DFT results

Sr3HfTiMnO9 (space group P3m1), on the lattice of Ba3HfTiMnO9 / r2SCAN / harmonic average of the effective mass of holes over crystal directions: 1.286 m_e / largest local spin magnetic moment μ_spin: 2.836 μB
Rb2K2ZnP2 (space group R-3m), +1.2% uniaxial strain along [1-100] / r2SCAN / strain-induced change in total energy: 0.362 meV/atom / uniaxial stress (tension positive): 0.289 GPa
K₂SiBr₆ (space group #87) / LDA / cell volume per atom: 27.0 Å³/atom
C2H4S2 (space group Pna21), at 1.5 GPa / r²SCAN+D3(BJ) / cell volume per atom: 12.1 Å³/atom